the sublimation 1/2 Ti2(dmae)4(C2H4O2)2(s) → TiC10H24N2O4(g) (C2H4O2 has SMILES [O-]CC[O-]) (molecular crystal, space group P-1, 1 formula unit per primitive cell) was studied in rev-vdW-DF2 (remark: this method missed its lab check on differences between like compounds; probably too high, as the crystal has no thermal expansion or disorder), where its sublimation entropy at 298 K and 1 bar equals 217 J/(mol K).
solid Cr(C13H15)2 (C13H15 has SMILES CC(C)(C)[c-]1ccc2ccccc21) (molecular solid, space group: P21/c, formula units per primitive cell: 2) was studied in rev-vdW-DF2 (remark: this method missed its lab check on differences between like compounds; probably too high, as the crystal has no thermal expansion or disorder), where its sublimation entropy at 298 K and 1 bar equals 243 J/(mol K).
the sublimation 1/2 Nb2(OiPr)8(OMe)2(s) → NbC13H31O5(g) (1-formula-unit primitive cell of a hypothetical P-1 molecular crystal, packed as in the analogous Ta compound) was studied in rev-vdW-DF2 (remark: this method missed its lab check on differences between like compounds; probably too high, as the crystal has no thermal expansion or disorder; a very soft mode may overstate the entropy and pressure), where its sublimation entropy at 298 K and 1 bar equals 294 J/(mol K).
Within rev-vdW-DF2, solid Sc(C5HMe4)3 (C5HMe4 has SMILES Cc1c(C)c(C)[cH-]c1C) (molecular solid, space group: R-3, formula units per primitive cell: 2, packing: hypothetical, from the Lu analog) (remark: this method missed its lab check on differences between like compounds; probably too high, as the crystal has no thermal expansion or disorder) is found to have a sublimation entropy at 298 K and 1 bar of 240 J/(mol K).